First-principles data

* orthorhombic Sb2Se3 (Pnma), Te on Se's site, on the 4c site with 3 Sb neighbours at a mean 2.87 Å: r2SCAN+rVV10 Bader charge of the Te atom (defect charge +2) 0.02 e, Bader charge of the Te atom (defect charge 0) -0.41 e